Calculated properties

BeCd<sub>2</sub>Zn<sub>2</sub>S<sub>5</sub> (space group Imm2) by DFT (PBEsol) → volume 20.1 Å³/atom
Nb4AuGaC2 (space group P-6m2) by DFT (LDA) (remark: doubtful: it includes the strain energy of another functional's geometry) → formation energy -0.53 eV/atom
Y<sub>3</sub>Au<sub>2</sub>Ge (space group P4/mmm) by DFT (r2SCAN) → resistivity times mean free path, ρλ (along c) 23.61 10⁻¹⁶ Ω m²
ordered Sn<sub>0.25</sub>Ge<sub>0.125</sub>Si<sub>0.625</sub> (space group P3m1) by OFR2 → density of states within about 0.2 eV of the Fermi level 0.077 states/eV per atom
W2Rh (space group Fd-3m), on the lattice of Cr2Rh by HISS → density of states within about 0.2 eV of the Fermi level 0.385 states/eV per atom
MgPb2SSe2 (space group Cmc21) by DFT (PBEsol) → bulk modulus 43 GPa
Cs<sub>2</sub>Zn<sub>2</sub>AsSb (space group P-6m2) by DFT (r2SCAN) → volume 33.8 Å³/atom
KAg<sub>3</sub>HfSe<sub>4</sub> (space group P-43m) by GAM → mean electron effective mass 0.29 m_e